DFT results

- Hf4InNi4Sb2Tl [I-4]: PET-OMat-S+D3(BJ) (machine-learned potential) V/N 18 Å³/atom
- Co2GaPtSc4 [R-3m]: HSE12s (remark: doubtful) V/N 18 Å³/atom
- ordered BaAl1.5Ga0.5Se4 [Pm]: HSE V/N 29 Å³/atom
- Ge2Mg [R-3m]: PET-OMat-S (machine-learned potential) V/N 21 Å³/atom